DFT results

formula & symmetry & theory & net moment [μB per atom] \\
\hline
MgHg₃Te₄ & P-43m & r2SCAN+rVV10 & 0.00 \\
ScZrC & F-43m & DFT-r2SCAN & 0.00 \\